With r2SCAN+rVV10, we obtain for H adatom on clean Co(0001) (coverage 1.19 per nm²) a shortest bond length between an H atom of the adsorbate and an Co atom of the surface of 1.74 angstrom.
Calculations on atomic H adsorbed on bare CoSi2(111), ending in a Si-Co-Si trilayer (coverage 0.91 per nm²) with vdW-DF2 yield a shortest bond length between an H atom of the adsorbate and an Co atom of the surface of 1.66 angstrom.
Calculations on adsorbed Al(CH₃CH(CH₂)CH₃)3Cl on the Al–Co-terminated (110) surface of CoAl with rev-vdW-DF2 yield a closest H(ads)–Co(surf) contact of 1.83 angstrom, a closest Cl(ads)–Co(surf) contact of 2.33 angstrom, a maximum Al–C bond distance in the adsorbate of 2.07 angstrom, a largest C-C bond length inside the adsorbate of 1.55 angstrom, a maximum C–H bond distance in the adsorbate of 1.16 angstrom and an intra-adsorbate Al–Cl bond length of 2.38 angstrom.